Formula & Space group & System & Functional & Remark & Work function [eV] \\
\hline
TiVMoCo & No. 99 & (110)-oriented surface, film 8.5 angstroms in thickness & r2SCAN & - & 4.4 \\
TaTe$_{2}$ & No. 187 & 2D sheet, thickness 1 layer & rVV10 & - & 5.0 \\
HfZr$_{3}$Sb$_{2}$P$_{2}$ & No. 156 & (11$\bar{2}$0)-oriented surface, film 7.6 angstroms in thickness & r2SCAN & - & 4.1 \\
InAsS$_{3}$ & - & neutral antisite As on the S sublattice (next to 2 As and 1 In) in a sheet, 20-atom supercell & mBEEF & doubtful & 6.1 \\
Ti$_{3}$Sn & - & (110)-oriented slab, about 10 Å thick, with lead in place of the outermost tin & LDA & doubtful & 4.5 \\
Ba2RhNi2 & R-3m & (10-10) surface, 3.7 Å film & optB86b-vdW & doubtful: a label or description may not fit the structure that was computed & 2.3 \\
SrPtZn & - & (10$\bar{1}$0)-oriented slab, ≈12-Å-thick layer with the outermost Sr substituted by La, indices in the ordered crystal's lattice basis & PBEsol & - & 2.6 \\
ScSbTe & Pnma & (100) surface, 15.0 Å film & r2SCAN & - & 4.8 \\